Computed values

Al8NP7 (P-4m2), neutral O interstitial, 64-atom cell by DD-RSH-CAM => calculated widest gap near the Fermi level 1.906 eV, calculated gap between filled and empty levels 1.906 eV
orthorhombic zirconium gold boride (Zr$_{2}$AuB$_{2}$) (Cmmm, orthorhombic) by r2SCAN => lattice constant a 3.144 Å, lattice constant b 13.34 Å, lattice constant c 3.404 Å, density 9.327 g/cm³, mean distance to the nearest neighbour 2.269 Å, shortest distance between two atoms 1.726 Å
monoclinic PoHgSe$_{2}$ (C2/m, monoclinic), two-dimensional (2D) nanosheet, 4L by PET-MAD-S 1.6+D3(BJ) (machine-learned potential) => cleavage energy 0.47 J/m²
tetragonal SrBiSe$_{2}$F (P4/nmm, tetragonal), two-dimensional (2D) nanosheet, 1L by HSE06+D3 => electron affinity 4.39 eV
tetragonal Ti$_{4}$SiBi$_{2}$(101) surface (I4/mcm, tetragonal), 8.9 Å thick layer by r2SCAN => density of states within about 0.2 eV of the Fermi level 1.073 states/eV per atom
monoclinic intermetallic V$_{2}$MnPd$_{6}$ (C2/m, monoclinic) by PBEsol (remark: doubtful) => magnetic moment 0.26 μB per atom
tetragonal intermetallic ZrTaAg(100) surface (P4/nmm, tetragonal), 5.1 Å thick layer by EAM (force field) => surface energy 1.74 J/m²
Ga3Al3Sb2PAs3 (Cm), (010) surface, 6.1 Å film by HSE06 => calculated smallest direct gap 1.140 eV
Ta2MoWSi2C6 (Cm) by PBEsol => volume 12.2 Å³ per atom
orthorhombic strontium lanthanum silicide (SrLaSi$_{3}$) (Cmcm, orthorhombic) by optB88-vdW (remark: doubtful: it includes the strain energy of another functional's geometry) => formation energy -0.58 eV per atom
tetragonal intermetallic HfZrSn(100) surface (P4/nmm, tetragonal), 10.2 Å thick layer by MACE-MPA-0 (machine-learned potential) => surface energy 1.53 J/m²
hexagonal intermetallic CaCo$_{5}$ (P6/mmm, hexagonal), hafnium atom occupying a calcium lattice site, 1-in-6 replacement by PBEsol => substitution energy -1.49 eV
hexagonal zirconium tantalum carbide (ZrTa$_{4}$C$_{3}$) (P6$_{3}$/mmc, hexagonal), germanium atom occupying a carbon lattice site (site 1 of 2), with 16.7% germanium by r2SCAN => density of states within about 0.4 eV of the Fermi level 0.558 states/eV per atom
tetragonal intermetallic TiMnPd$_{14}$ (P4/mmm, tetragonal), neutral palladium-site vacancy (site 2 of 5), 32-atom supercell, referenced to the pure elements by MACE-MPA-0 (machine-learned potential) => formation energy 1.07 eV
Sn2Ge3SeTe4 (Imm2), (100) surface, 6.3 Å film by r2SCAN (remark: doubtful: the gap is so narrow that the bands may be crossed or inverted) => calculated band gap 0.08 eV
monoclinic Al$_{5}$N$_{4}$As (Cm, monoclinic), carbon atom occupying a nitrogen lattice site (site 1 of 2), 1-in-12 replacement by HSE06 => density of states within about 0.4 eV of the Fermi level 0.034 states/eV per atom
NbWAlC (P-3m1), neutral C vacancy (next to 6 W), 32-atom cell, from the pure elements by MS1 (remark: doubtful: it includes the strain energy of another functional's geometry) => formation energy -0.81 eV
orthorhombic Ti$_{5}$GeSi$_{2}$ (Fmmm, orthorhombic) by PBEsol => density of states within about 0.4 eV of the Fermi level 0.998 states/eV per atom
monoclinic Sn$_{4}$S$_{4}$TeSe$_{3}$ (Pm, monoclinic) by r²SCAN+D3(BJ) => density 5.232 g/cm³, mean distance to the nearest neighbour 2.640 Å, lattice constant a 6.520 Å, lattice constant b 3.783 Å, lattice constant c 12.45 Å, β of the conventional cell 90.58 °
orthorhombic potassium sodium palladium selenide (KNaPdSe$_{2}$) (Cmc2$_{1}$, orthorhombic), (110)-oriented surface, 10.7 Å thick layer by r2SCAN => ionization energy 3.74 eV
monoclinic intermetallic Fe$_{4}$CoPt$_{3}$ (C2/m, monoclinic), palladium atom occupying a platinum lattice site (next to 4 Co and 8 Fe), 1-in-12 replacement by r2SCAN (remark: doubtful: the cells may differ in a second way, such as a distortion that only some of them made, so their differences needn't come from the stated change) => lattice constant a 5.489 Å, lattice constant b 5.496 Å, lattice constant c 7.594 Å, mean distance from the doped site to its 12 nearest neighbours 2.649 Å, change in volume per atom -0.084 %
tetragonal intermetallic TiAu$_{2}$ (I4/mmm, tetragonal), manganese atom occupying a titanium lattice site, 1-in-9 replacement by BLYP (remark: doubtful: it includes the strain energy of another functional's geometry) => substitution energy 0.80 eV
CrRh8 (I4/mmm) by r2SCAN => formation energy -0.03 eV per atom
Zr2NbAu (P4/mmm) by HSE06 => density of states within about 0.4 eV of the Fermi level 0.831 states/eV per atom
tetragonal sodium tin selenide (Na$_{4}$SnSe$_{4}$) (P$\bar{4}$2$_{1}$c, tetragonal), (001)-oriented surface, 10.9 Å thick layer by HSE06 (remark: doubtful: it includes the strain energy of another functional's geometry) => surface energy 0.31 J/m²
tetragonal intermetallic YRh$_{2}$Sn (P4/mmm, tetragonal), lead atom occupying a tin lattice site, 1-in-8 replacement by HSE06 => substitution energy 0.78 eV
tetragonal intermetallic Ta$_{2}$Ni$_{3}$ (P4/nmm, tetragonal), niobium atom occupying a tantalum lattice site (10-fold site), 1-in-16 replacement by HSE06 => density of states within about 0.4 eV of the Fermi level 0.333 states/eV per atom
cubic thallium rhenium chloride (Tl$_{2}$ReCl$_{6}$) (Fm$\bar{3}$m, cubic), (111)-oriented surface, 5.6 Å thick layer by r2SCAN (remark: not the ground state) => surface energy 0.07 J/m²
Zn4Se2STe (I-42m) by Stillinger-Weber (force field) => volume 23.5 Å³ per atom
monoclinic RbSnCl$_{2}$I(110) surface (P2$_{1}$/m, monoclinic), 9.2 Å thick layer by HSE12 (remark: doubtful: it includes the strain energy of another functional's geometry) => surface energy 0.06 J/m²
tetragonal intermetallic TaNb$_{4}$ (I4/m, tetragonal), titanium atom occupying a tantalum lattice site, 1-in-5 replacement by r²SCAN+SOC => density of states within about 0.4 eV of the Fermi level 1.370 states/eV per atom
CaCo4As2 (P42/mnm), (001) surface, 9.0 Å film by r2SCAN => work function 4.02 eV